DFT results

formula & space group & functional & remark & mean electron effective mass [electron masses] \\
\hline
La3NbO7 & Cmcm & PBE & doubtful & 1.37 \\
ordered MgZr0.5Ti0.5O3 & P4/mmm & PBEsol & - & 0.28 \\